Simulation summary

Compound	Space group	Case	Functional	Remark	Result
Cu	Fm-3m	randomly distributed Ru_Cu substitutional defects, concentration of 12.0 per 100 host sites, no thermal vibrations, isotropic average	r2SCAN + Kubo-Greenwood on PBEsol geometries	-	residual resistivity 110 μΩ cm; residual resistivity per defect concentration 9.2 μΩ cm per % of sites
Ru35Mo65 in the amorphous state	-	static configuration from a melt quench	PBEsol + Kubo-Greenwood	the same calculation in r2SCAN missed its lab check on glasses; not fully relaxed; a learned potential made the glass	residual resistivity 99.9 μΩ cm
Ir	Fm-3m	randomly distributed Rh_Ir substitutional defects, concentration of 25.0 per 100 host sites, no thermal vibrations, isotropic average	PBEsol + Kubo-Greenwood	spin-orbit coupling, which is left out, would probably raise it	residual resistivity 3.1 μΩ cm; residual resistivity per defect concentration 0.12 μΩ cm per % of sites
amorphous Ru65Nb35	-	melt-quenched, atoms at rest	r2SCAN + Kubo-Greenwood on PBEsol geometries	this method missed its lab check on glasses; a learned potential made the glass	residual resistivity 121 μΩ cm
NiSi2	Fm-3m	randomly distributed W_Ni substitutional defects, Ni-site fraction 9%, overall site fraction 2.9/100, no phonons, direction-averaged	LDA + Kubo-Greenwood on PBEsol geometries	-	residual resistivity 62.7 μΩ cm; residual resistivity per defect concentration 22 μΩ cm per % of sites
AlRu	Pm-3m	randomly distributed Ti_Al substitutional defects, Al-site fraction 6%, overall site fraction 2.8/100, no phonons, direction-averaged	LDA + Kubo-Greenwood on PBEsol geometries	-	residual resistivity 9.4 μΩ cm; residual resistivity per defect concentration 3.3 μΩ cm per % of sites
VSi2	P6_222	randomly located oxygen interstitial defects (O_i), concentration of 5.8 per 100 lattice sites, magnetic moments initialized parallel, no lattice vibrations, isotropic average, spin-up and spin-down channels conducting in parallel	LDA + Kubo-Greenwood on PBEsol geometries	not checked against measurements; spin mixing could raise it; the host has few or slow carriers, so it may be off severalfold; the interstitials may not be on their most stable site; another site could change it twofold or more; not fully relaxed	residual resistivity 197 μΩ cm; residual resistivity per defect concentration 34 μΩ cm per % of sites
Ru36Al24N40 in the amorphous state	-	static configuration from a melt quench	PBEsol + Kubo-Greenwood	the same calculation in r2SCAN missed its lab check on glasses; the true value may be far higher, owing to localization; some light atoms bonded to each other; its elements have begun to separate, so it may depend on the cell's size; a learned potential made the glass	residual resistivity 342 μΩ cm
Zr2Si	I4/mcm	chemical (antisite) disorder, direction-averaged, atomic motion neglected, long-range order 0.74, ordered limit 1, random limit 0	PBEsol + Kubo-Greenwood	not checked against measurements	residual resistivity 177 μΩ cm
LaSi2	I4_1/amd	random distribution of lanthanum vacancies, La-site fraction 19%, overall site fraction 6.2/100, no phonons, direction-averaged	LDA + Kubo-Greenwood on PBEsol geometries	from only two cells	residual resistivity 55.8 μΩ cm; residual resistivity per defect concentration 8.9 μΩ cm per % of sites
NiSi	Pnma	randomly distributed In_Si substitutional defects, Si-site fraction 6%, overall site fraction 3.1/100, no phonons, direction-averaged	r2SCAN + Kubo-Greenwood on PBEsol geometries	the extrapolation to zero broadening is over 20% unsure	residual resistivity 11.7 μΩ cm; residual resistivity per defect concentration 3.7 μΩ cm per % of sites
ScAl3	Pm-3m	randomly distributed Mo_Sc substitutional defects, Sc-site fraction 12%, overall site fraction 2.9/100, no phonons, direction-averaged	PBEsol + Kubo-Greenwood	-	residual resistivity 38.4 μΩ cm; residual resistivity per defect concentration 13 μΩ cm per % of sites
Al3Zr4	P6/mmm	random distribution of aluminum vacancies, Al-site fraction 14%, overall site fraction 6.2/100, no phonons, direction-averaged	PBEsol + Kubo-Greenwood	-	residual resistivity 61.7 μΩ cm; residual resistivity per defect concentration 10 μΩ cm per % of sites
Ru	P6_3/mmc	randomly distributed Mo_Ru substitutional defects, concentration of 12.0 per 100 host sites, no thermal vibrations, isotropic average	LDA + Kubo-Greenwood on PBEsol geometries	-	residual resistivity 14.8 μΩ cm; residual resistivity per defect concentration 1.2 μΩ cm per % of sites
Ru60Si15O25 in the amorphous state	-	static configuration from a melt quench	r2SCAN + Kubo-Greenwood on PBEsol geometries	this method missed its lab check on glasses; its elements have begun to separate, so it may depend on the cell's size; not fully relaxed; a learned potential made the glass	residual resistivity 199 μΩ cm
Al	Fm-3m	randomly distributed I_Al substitutional defects, concentration of 2.9 per 100 host sites, no thermal vibrations, isotropic average	r2SCAN + Kubo-Greenwood on PBEsol geometries	many defects may have changed form on relaxing; a cell changed shape, which a film might not allow	residual resistivity 11.3 μΩ cm; residual resistivity per defect concentration 3.9 μΩ cm per % of sites
MoSi2	I4/mmm	randomly distributed Mo_Si substitutional defects, defect concentration 12.2 per 100 sites overall, 18% on the Si sublattice, FM starting configuration, frozen lattice, orientationally averaged, 1/ρ = 1/ρ_↑ + 1/ρ_↓	PBEsol + Kubo-Greenwood	the true value may be far higher, owing to localization; the host has few or slow carriers, so it may be off severalfold; run without spin, though such a defect may be magnetic; a cell changed shape, which a film might not allow; relaxed without spin	residual resistivity 317 μΩ cm; residual resistivity per defect concentration 26 μΩ cm per % of sites
Al2Cu	I4/mcm	randomly distributed Ti_Al substitutional defects, Al-site fraction 18%, overall site fraction 11.9/100, no phonons, direction-averaged	r2SCAN + Kubo-Greenwood on PBEsol geometries	-	residual resistivity 105 μΩ cm; residual resistivity per defect concentration 8.8 μΩ cm per % of sites
amorphous Ru24Mo36N40	-	melt-quenched, atoms at rest	PBEsol + Kubo-Greenwood	the same calculation in r2SCAN missed its lab check on glasses; a learned potential made the glass	residual resistivity 191 μΩ cm
W60B15N25 in the amorphous state	-	static configuration from a melt quench	r2SCAN + Kubo-Greenwood on PBEsol geometries	this method missed its lab check on glasses; some light atoms bonded to each other; a learned potential made the glass	residual resistivity 186 μΩ cm
Rh	Fm-3m	randomly distributed Ti_Rh substitutional defects, concentration of 12.0 per 100 host sites, no thermal vibrations, isotropic average	PBEsol + Kubo-Greenwood	-	residual resistivity 34.9 μΩ cm; residual resistivity per defect concentration 2.9 μΩ cm per % of sites
Ta	Im-3m	randomly distributed Mg_Ta substitutional defects, concentration of 6.0 per 100 host sites, no thermal vibrations, isotropic average	PBEsol + Kubo-Greenwood	-	residual resistivity 29.8 μΩ cm; residual resistivity per defect concentration 5.0 μΩ cm per % of sites
Ru65Ta35 in the amorphous state	-	static configuration from a melt quench	r2SCAN + Kubo-Greenwood on PBEsol geometries	this method missed its lab check on glasses; a learned potential made the glass	residual resistivity 139 μΩ cm
CoSi2	Fm-3m	randomly distributed Ag_Co substitutional defects, Co-site fraction 9%, overall site fraction 2.9/100, no phonons, direction-averaged	r2SCAN + Kubo-Greenwood on PBEsol geometries	the extrapolation to zero broadening is over 20% unsure	residual resistivity 9.7 μΩ cm; residual resistivity per defect concentration 3.3 μΩ cm per % of sites
Ni45Al30N25 in the amorphous state	-	MQ model, ferromagnetic initialisation, without lattice vibrations, both spin channels conducting in parallel	LDA + Kubo-Greenwood on PBEsol geometries	the same calculation in PBEsol missed its lab check on glasses; spin mixing could raise it; the true value may be far higher, owing to localization; its elements have begun to separate, so it may depend on the cell's size; a learned potential made the glass	residual resistivity 279 μΩ cm
IrAl	Pm-3m	randomly placed W atoms on Ir sites, 6.1 per 100 lattice sites, or 12% of the Ir sites, atoms at rest, averaged over directions	PBEsol + Kubo-Greenwood	spin-orbit coupling, which is left out, would probably raise it	residual resistivity 82.4 μΩ cm; residual resistivity per defect concentration 13 μΩ cm per % of sites